First-principles data

Formula  Symmetry  Case  Theory  Remark  Result  experimental value
tetragonal Al4Ga3LiCa2  No. 115  -  r²SCAN  -  electronic density of states near the Fermi level (within about 0.2 eV) 0.210 states/eV per atom; Hill-averaged shear modulus GH 42.67 GPa; Hill Young's modulus EH 103.0 GPa; C11 107.1 GPa; C12 35.48 GPa; C13 27.20 GPa  -
hexagonal HfZr4SiN2  No. 187  +2.4% biaxial strain in the (0001) plane, other dimensions held  MACE-MPA-0 (machine-learned potential)  -  energy difference ΔE with respect to the unstrained lattice 19.72 meV/atom; mean biaxial stress (tension positive) 7.661 GPa  -
monoclinic GeSi13  No. 8  at 1.5 GPa  GFN1-xTB (tight binding)  -  mh* (harmonic average over directions) 0.286 m₀  -
rock-salt SrO  Fm-3m  +3% biaxial strain in the (110) plane, other dimensions held  DD-r2SCANH  -  calculated band gap Eg 5.8 eV  unstrained SrO (Fm-3m): band gap 5.8 eV
monoclinic CaSrAs4O8  No. 8  -  rev-vdW-DF2  -  formation energy -1.9 eV atom⁻¹  -
trigonal CoMgK2H6  No. 164  -  PBEsol  -  formation energy -0.3 eV atom⁻¹  -
Ge2Bi2S2Te3  R3m  -0.8% biaxial strain in the (0001) plane  r2SCAN+rVV10  -  lattice strain Δd/d0 of the (0001) planes 0.832 %  -
monoclinic Ti3SrBa2O9  No. 8  -  vdW-DF-C09  -  formation energy -3.5 eV atom⁻¹  -
rhombohedral ZnNi2RuSc4  No. 166  -  r²SCAN  -  theoretical density 5.835 g/cm^3; average nearest-neighbor distance ⟨dNN⟩ 2.719 Å; a 4.525 Å; lattice constant c 22.32 Å; average Ru-site bond length (8 nearest neighbors) 2.742 Å  -
trigonal TaZr2Hf3N6  No. 156  -  r²SCAN  -  formation energy -1.8 eV atom⁻¹  -
CSe2  P42/mnm  at 4 GPa  rVV10  doubtful  mh* (harmonic average over directions) 0.480 m₀  -
tetragonal Ru2MnAs  No. 123  spins 120° spiral  HISS  doubtful  relative total energy (ferromagnetic start = 0) -55.60 meV per Mn atom  -
Zn2SeTe  P3m1  -  PET-OMAD-S (machine-learned potential)  -  C44 20.86 GPa; Poisson's ratio from the Hill-averaged bulk and shear moduli 0.302; isotropic aggregate VP 3.980 km s⁻¹; polycrystalline transverse sound velocity 2.121 km s⁻¹; θD from the mean sound velocity 240.7 K  -
tetragonal PtPdTm2Sb2  No. 115  -  r²SCAN  -  formation energy -1.2 eV atom⁻¹  -
orthorhombic HgCd2SeTe2  No. 44  -  vdW-DF-cx  -  electronic density of states near the Fermi level (within about 0.2 eV) 0.425 states/eV per atom  -
BaAl2ZrO6  P21/c  -  r²SCAN  -  CBM effective mass 0.96 m₀  -